Computed values

Compound & Space group & Case & Method & Remark & Result \\
\hline
La2NAs & P3m1 & - & PET-OMat-S (machine-learned potential) & - & V/N 29.5 Å³ per atom \\
CO$_{2}$ & P3$_{1}$21 & at 5 GPa & RPBE & - & calculated smallest valence-to-conduction band gap at the same k-point 6.535 eV \\
CoIn$_{2}$TiO$_{6}$ & P$\bar{6}$m2 & - & PET-OMat-S (machine-learned potential) & without LO-TO splitting & ω$_{max}$(Γ) 669 cm⁻¹ \\
B2 MgY & Pm$\bar{3}$m & - & LDA & - & near-Fermi-level density of states (DOS, window half-width ≈ 0.2 eV) 1.204 states/eV per atom; average electron speed at the Fermi level 2.879 10⁵ m/s \\
perovskite Ti$_{3}$AlN & - & +3% uniaxial strain along [110] & SevenNet-l3i5 (machine-learned potential) & - & V/N 14.2 Å³ per atom \\
Ga$_{3}$PAs$_{2}$ & Imm2 & on the lattice of In3PAs2 & PBEsol & - & average distance from each atom to its closest neighbor 2.569 Å; avg. NN distance at the Ga site (4 neighbors) 2.606 Å \\
SnWO$_{5}$ & Pmc2$_{1}$ & -1% uniaxial strain along [001] & HSE06@PBE & - & calculated smallest valence-to-conduction band gap at the same k-point 3.611 eV \\
In2PBi & P3m1 & - & MACE-MPA-0 (machine-learned potential) & - & V/N 32.6 Å³ per atom \\